Simulation summary

At the HSE06@PBE level, ordered Sn₀.₅Si₀.₅O₂ (P-42₁m) shows a calculated lowest direct bandgap of 3.584 eV. At the DFT-PBE level, the Cs₂PtC₂(11-20) surface (P-3m1) (5.8 Å thick layer) shows an electron affinity (EA) of 0.67 eV.